LaCr2SiGeC [P4mm] by rev-vdW-DF2 (remark: doubtful: it includes the strain energy of another functional's geometry) -> mixing enthalpy with respect to P4/mmm LaCr2Si2C and P4/mmm LaCr2Ge2C 10.38 meV/atom